Simulation summary

Calculations on RbCuPaS3 (Cmcm, No. 63) with r2SCAN+rVV10 yield a formation energy of -1.53 eV per atom. With r2SCAN+U, we obtain for Sr3NiRu2O9 (P-3m1, No. 164) a formation energy of -2.16 eV per atom. Calculations on Sr2Sb2O5 (Pnma, No. 62) with DFT-r2SCAN yield a formation energy of -2.31 eV per atom. With DFT-r2SCAN, we obtain for ZnCrTiS4 (Imma, No. 74) a formation energy of -1.23 eV per atom. Calculations on V3O2F6 (P-1, No. 2) with r2SCAN+U yield a formation energy of -2.97 eV per atom. Calculations on Sc4Pd2CuGa (R-3m, No. 166) with DFT-r2SCAN yield a formation energy of -0.69 eV per atom. Calculations on Zr6TiZn5 (Cmmm) with DFT-r2SCAN yield a formation energy of -0.25 eV per atom. Calculations on CdBeS2 (Pmc2_1, No. 26) with DFT-r2SCAN yield a formation energy of -0.95 eV per atom. Calculations on CaAgGa (P-6m2) with DFT-r2SCAN yield a formation energy of -0.42 eV per atom. With DFT-r2SCAN, we obtain for Ca2Ag5Al4 (Fmmm) a formation energy of -0.20 eV per atom. Calculations on Hf2SnP (P6_3/mmc, No. 194) with DFT-r2SCAN yield a formation energy of -0.89 eV per atom. With r2SCAN+rVV10, we obtain for Cs2ScSe3 (Cmcm, No. 63) a formation energy of -1.58 eV per atom. With DFT-r2SCAN, we obtain for La5Sb (Cmmm, No. 65) a formation energy of -0.43 eV per atom. With r2SCAN+rVV10, we obtain for BaSbSe3 (P2_1/c, No. 14) a formation energy of -1.06 eV per atom. Calculations on LaBiO2S (P3m1, No. 156) with DFT-r2SCAN yield a formation energy of -2.21 eV per atom. With DFT-r2SCAN, we obtain for Au6AlBi (P4/mmm, No. 123) a formation energy of -0.09 eV per atom. Calculations on Zr2Ni9Sb (P4/mmm, No. 123) with DFT-r2SCAN yield a formation energy of -0.30 eV per atom. Calculations on CsInPu2Cl8 (P2/m, No. 10) with r2SCAN+rVV10 yield a formation energy of -2.15 eV per atom. Calculations on KZnSeF (P63mc) with DFT-r2SCAN yield a formation energy of -1.89 eV per atom. With r2SCAN+rVV10, we obtain for Rb4PaU3S8 (R-3m) a formation energy of -1.74 eV per atom. Calculations on FrCuCmS3 (Cmcm) with r2SCAN+rVV10 yield a formation energy of -1.43 eV per atom. With r2SCAN+rVV10, we obtain for Sn5SbSe7 (Cmcm) a formation energy of -0.38 eV per atom. With r2SCAN+rVV10, we obtain for BaTiAs2 (Cmcm) a formation energy of -1.15 eV per atom. With r2SCAN+rVV10, we obtain for C6H8Cl4N4Pd (P21/c) a formation energy of -0.26 eV per atom.